Simulation summary

Task: estimate the transition-state theory with Eckart tunneling on PW6B95-D3(BJ)//ωB97X-D3(BJ) result for the formation of Sn(SiCl₃)Cl₃ from SnCl₄ and SiCl₂ via gas-phase insertion (remark: the same calculation in ωB97M-V missed its lab check on rates; overstated, as the saddle lies below the reactants; may be far slower at low pressure).
Answer: log10(k_∞/cm³ molecule⁻¹ s⁻¹) at 100 °C -13.5, log10(k_∞/cm³ molecule⁻¹ s⁻¹) at 200 °C -13.7, log10(k_∞/cm³ molecule⁻¹ s⁻¹) at 300 °C -13.9 and log10(k_∞/cm³ molecule⁻¹ s⁻¹) at 400 °C -14.0

Q: What does r2SCAN+rVV10 on rescaled PBEsol geometries give for the surface step with line direction [11̄0] on the (110) plane of cubic tungsten (W) [Im3̄m] (no reconstruction, monolayer-high, from the (5 5 2̄) vicinal surface with 7.9 Å wide terraces) (remark: such dipoles came out smaller than the few measured ones)?
A: The step dipole per period along the edge (positive values lower the work function) is 0.481 D.

Task: estimate the PW6B95-D3(BJ)//ωB97X-D3(BJ) result for the post-reaction complex of the abstraction MoI₄ + H → MoI₃ + HI in the gas phase (2S + 1 = 4) (remark: not checked against measurements).
Answer: H_rel (298 K, separated reactants as zero) -92.3 kJ mol⁻¹

Task: estimate the r2SCAN+rVV10 result for the band of the antisymmetric Si-Cl stretch of Cl bonded to Si (one mode per cell) at the reacting site after the step SiH2Cl2(g) → SiHCl2* + H* (at two bonded surface atoms (bare Ge and bare Ge)) on otherwise H-covered Si(110) (1.3 nm² cell) (remark: the product may have lower forms).
Answer: band position (harmonic approximation) 557 cm-1 and harmonic wavenumber with deuterium substituted for hydrogen 542 cm-1

Q: What does LDA on r2SCAN+rVV10 geometries give for a free-standing (101) film of 6 cation layers cut from tetragonal (P42/nmc) HfO2 (indexed on a 3.6 × 3.6 × 5.2 Å cell, bare, doped with 2 Nd for Hf and 1 O vacancy per 45 Å² cell, dopants in the outermost cation layer) (remark: the same calculation in r2SCAN+rVV10 missed its lab check; the doped film is only metastable; includes the doped film's leaving its phase with the dopants in the middle)?
A: The segregation energy from the film's middle (negative if favorable) is -0.546 eV per Nd.

Task: estimate the r2SCAN+rVV10 result for the band of the Al-Cl stretch of Cl bonded to Al and Mo (mixed with the motion of the slab's own bonds; 3 modes per cell) at the reacting site after the step MoOCl4 → MoOCl3* + Cl* on clean Al(111) (in-plane cell area of 1.1 nm²) (remark: the product may have lower forms).
Answer: average interatomic distance in the bonds that stretch 2.313 angstrom, Cartesian interatomic force constant along the bond 4.7 eV/Å² and portion of the band attributable to the stated motion 47 %

Q: What does vdW-DF2 give for N₂H₄ adsorbate on a distorted, bare cubic TaN(100) slab (molecular adsorbate, areal density 0.65 nm⁻²) (remark: the thin slab distorts; the surface is metastable, as it has a lower form)?
A: The shortest adsorbate–surface N–Ta distance is 2.42 angstrom.

Task: estimate the PBE0-D4//rev-vdW-DF2 result for solid Hf(C13H14Si)(NMe2)2 (C13H14Si has SMILES c1c[cH-]c([Si]2(c3cc[cH-]c3)CCC2)c1) (molecular crystal, space group P-1, 2 formula units per primitive cell, hypothetical packing copied from the Zr analogue) (remark: the same calculation in rev-vdW-DF2 missed its lab check on differences between like compounds).
Answer: electronic sublimation energy (no vibrational corrections) 103.9 kJ mol⁻¹, subl. enthalpy (298 K, ΔE_static − 2RT approximation) 99.0 kJ mol⁻¹ and D4 dispersion correction to the static sublimation energy 124.8 kJ mol⁻¹

Task: estimate the ωB97M-V//ωB97X-D3(BJ) result for gaseous GeH2(PMe3) (name: dihydrido(trimethylphosphine)germanium) (remark: not checked against measurements).
Answer: vertical ionization energy 7.56 eV and adiabatic ionization energy (AIE) 6.83 eV

Q: What does DFT-LDA give for wurtzite AlN with Mg on 12.5% of the cation sites and Zr on 12.5% of the cation sites, with the dopants confined to every second basal plane (stress-free, Al36Mg6Zr6N48 cell, single domain) (remark: not checked against measurements)?
A: The elastic stiffness constant C11 is 319 GPa, the elastic stiffness constant C12 is 139 GPa, the elastic stiffness constant C13 is 122 GPa, the elastic stiffness constant C33 is 273 GPa and the elastic stiffness constant C44 is 91 GPa.

Task: estimate the rev-vdW-DF2 result for Cl scission step SiClOC(CH₃)(CHC(CH₃)(O))* → SiOC(CH₃)(CHC(CH₃)(O))* + Cl* on the Si termination of NiSi₂(111).
Answer: d_TS(Si-Cl), breaking bond 2.75 angstrom, magnitude of the imaginary frequency at the transition state in the rigid-slab approximation 54 cm-1, q_ads(TS), net Bader charge -1.67 e and ZPE correction to E_a,fwd -0.03 eV

Q: What does r2SCAN with semicore states give for a Ga atom (bonded to 4 O at 1.85 to 2.00 Å) in In-Ga-Zn oxide (amorphous, 1:3:2 metal atomic ratio) (pristine structure from quench run 2) (remark: such values missed their lab check; a learned potential made the glass)?
A: The ⁷¹Ga C_Q is 25.3 MHz.

Task: estimate the RPBE//rev-vdW-DF2 result for the reaction CH3N(CH)N* → CH3NN* + CH* on Pt(111).
Answer: activation barrier relative to the adsorbed reactant 0.72 eV

Q: What does scalar-relativistic CCSD(T) give for an isolated pair of neutral He and Pd atoms (lowest electronic state found, relative to the separate atoms) (remark: not checked against measurements)?
A: The interatomic potential at 0.07 Å is 10769.7 eV, the interatomic potential at 0.1 Å is 6256.1 eV, the interatomic potential at 0.125 Å is 4313.9 eV, the interatomic potential at 0.15 Å is 3125.6 eV, the interatomic potential at 0.2 Å is 1836.6 eV and the interatomic potential at 0.25 Å is 1193.2 eV.

Task: estimate the rev-vdW-DF2 result for atomic H adsorbed on Rh(111) precovered with 1.3 (Cp) per nm² (1.57 nm² cell) (remark: this method missed its lab check on clean surfaces).
Answer: formation energy E_f with respect to gaseous H₂ -0.52 eV

Q: What does ωB97M-V//ωB97X-D3(BJ) give for gaseous Y(iPr-fmd)2⁻ (singlet, anion of: bis(N,N'-diisopropylformamidinato)yttrium) (remark: a ground state's spin is unsure; more diffuse functions might bind the anion more; the ion is at best metastable)?
A: The ΔE_elec(triplet − singlet) is 0.39 eV.

Q: What does harmonic transition-state theory on optB88-vdW//rev-vdW-DF2 give for the surface reaction Mo(CH₃)F₅_ads → MoF₅_ads + CH₃_ads over Mo(321) (remark: the same calculation in rev-vdW-DF2 missed its lab check on barriers; further bonds break past the saddle)?
A: The lg(k_fwd/s⁻¹) at 200 °C is 12.4, the lg(k_fwd/s⁻¹) at 300 °C is 12.4, the lg(k_fwd/s⁻¹) at 400 °C is 12.4 and the log10(k_rev/s⁻¹) at 300 °C, per site at unit coverages is -2.8.

Q: What does r2SCAN meta-GGA give for a molybdenum dopant on a gallium site (Mo_Ga) in gallium phosphide (GaP) (q = +1, spin state 2S = 2)?
A: The Mo off-site displacement Δr is 0.00 angstrom.

Q: What does r2SCAN meta-GGA give for oxygen-substituted layered hexagonal Al₀.₆₇Sc₀.₃₃N, held flat, with O on 6.25% of anion sites and charge-compensating vacancies on 2.08% of cation sites (zero external stress, random alloy modelled by one Al₃₁Sc₁₆N₄₅O₃ SQS) (remark: not checked against measurements)?
A: The ΔE vs. wurtzite (B4) is 97.4 meV per formula unit.

Q: What does DLPNO-CCSD(T)/CBS//B3LYP-D4 plus ωB97M-V/SMD solvation give for the Si(NH₂)₂F-NHSiH₃ + HF reaction in water (Si–N bond breaking, silicon nitride cluster model) (2 additional explicit H₂O, etchant at 1 mol L⁻¹, associative reaction path) (remark: this method missed its lab check; the vibrations don't confirm a saddle)?
A: The free energy of TS5 (Si-N bond breaking) at 25 °C with respect to the separated reactants is -29.6 kJ mol⁻¹.

Task: estimate the rev-vdW-DF2 result for the band of the antisymmetric N-H stretch of hydrogen-bonded NH2 bonded to Si (the higher in wavenumber of 2 such; one mode per cell) at the reacting site after the step N-MoF5* + N2H4 → N-MoF4(NHNH2)* + HF (earlier: MoF6 binds at N-H and loses F as HF; one surface proton had also moved) on (0001) face of beta-Si₃N₄ carrying 6.0 NH₂ sites and 6.0 NH sites per nm² (in-plane cell area of 1.5 nm²) (remark: such values missed their lab check in r2SCAN+rVV10; the product may have lower forms).
Answer: band position (harmonic approximation) 3545 cm-1

Task: estimate the ωB97X-D3(BJ) result for gaseous MnCp(OH)⁻ (quintet, anion of: (cyclopentadienyl)(hydroxo)manganese).
Answer: zero-point energy E_ZP 2.558 eV

Task: estimate the vdW-DF2 result for HCOOH on the bare ruthenium (0001) surface (molecular adsorbate, areal density 0.99 nm⁻²) (remark: at best metastable, as a reacted form is lower in r2SCAN+rVV10).
Answer: shortest adsorbate–surface O–Ru distance 2.29 angstrom

Task: estimate the HSE06 hybrid DFT result for O_i near the a-SiO₂/a-InGaZnO₄ interface (depth of 1.1 Å in amorphous InGaZnO₄ from interface 2, 3 In neighbor(s) in charge state +2, 1 Ga and 2 Zn neighbor(s) in charge state -2) (remark: one site in one model; this method missed its lab check).
Answer: isotropic O-17 hyperfine coupling constant of the atom with the largest spin density, charge state -1 -83.7 MHz

Q: What does HSE06 hybrid DFT give for a doubly H-occupied O vacancy in amorphous indium gallium oxide (In/Ga = 1/1) (8 sampled electron trap sites, E_F at the CBM) (remark: a learned potential made the glass; not checked against measurements)?
A: The site fraction with stable q = +2 is 100 %.

Q: What does r2SCAN+rVV10 give for a surface O atom (bonded to Ga and In, and to Ga of the adsorbate; 0.3 Å below the adsorbate-free surface's top heavy atom) beside intact adsorbed GaCl3 on clean amorphous InGaZnO₄ (adsorbed at an areal density of 0.86/nm²) (remark: one small patch, and a learned potential made the glass; partly dissociated, with a bond stretched by over 18%)?
A: The O-Ga bond distance is 1.82 angstrom, the O-In bond distance is 2.08 angstrom and the length of the O-Ga bond to the adsorbed species is 1.91 angstrom.

Q: What does DFT-LDA give for Mg-doped polar orthorhombic HfO₂ (Pca2₁) with Mg on 3.12% of cation sites and charge-compensating vacancies on 1.56% of O sites (in-plane cell vectors of the polar phase's (001) plane scaled by 0% biaxial strain, own orientation of lowest energy, one special quasi-random Hf₃₁MgO₆₃ cell) (remark: not checked against measurements)?
A: The shortest pseudocubic lattice parameter is 4.975 angstrom, the intermediate pseudocubic lattice constant is 5.008 angstrom and the longest pseudocubic lattice constant is 5.174 angstrom.

Q: What does CCSD(T)//ωB97X-D3(BJ) give for the gas-phase ion-pair formation e⁻ + ZrCpH → ZrCp⁺ + H⁻ + e⁻ (remark: not checked against measurements)?
A: The minimum energy thermochemically required for the reaction at 0 K is 7.99 eV.

Task: estimate the HSE06 ΔSCF on r2SCAN+rVV10 geometries result for a Cl atom (bonded to Al, and to Al of the surface) of intact adsorbed AlMe2Cl on a-Al₂O₃ (7.2 F/nm²) (adsorbed at an areal density of 0.90/nm²) (remark: its lab check passed, but had no case like this; one small patch, and a learned potential made the glass; the surface is metastable, as it has a lower form; a bond of the surface opens).
Answer: BE(Cl 2p3/2) relative to E_vac of the surface prior to adsorption (single-line experimental calibration) 205.85 eV

Task: estimate the RPBE//rev-vdW-DF2 result for Si2Cl6 adsorbed on Si-terminated CoSi2(111) precovered with 2.0 Co(Cp) per nm² (in-plane cell area 1.49 nm²) (remark: the same calculation in rev-vdW-DF2 missed its lab check on clean surfaces; the clean surface's cell may differ in width).
Answer: shift in adsorption energy vs. the clean surface (positive if weaker) 0.06 eV

Task: estimate the r2SCAN meta-GGA result for an interstitial magnesium atom (Mgᵢ) in orthorhombic silicon carbodiimide nitride (Si₂CN₄) [Aea2] (remark: this charge state isn't settled).
Answer: r_min(Mg–N), charge state q = +2 2.14 angstrom, r_min(Mg–N), charge state q = +1 2.04 angstrom, r_min(Mg–N), charge state q = -1 2.08 angstrom, r_min(Mg–N), charge state q = -2 2.04 angstrom and r_min(Mg–N), charge state q = -4 2.22 angstrom

Q: What does r2SCAN+rVV10 give for a free-standing (100) slab of tetragonal (P42/nmc) HfO₂ with 8 cation layers (hkl in the 3.6 × 3.6 × 5.2 Å cell setting, 1 H₂O/37 Å² adsorbed on each face) (remark: the same calculation in HSE06 missed its lab check; it may have no barrier to the lower form; sensitive to the arrangement of H; only metastable; the k-mesh can miss a band edge)?
A: The depth of the bulk valence band maximum below the higher of the two surface vacuum levels is 7.88 eV and the bulk-referenced ionization potential on the side with the lower vacuum level is 6.78 eV.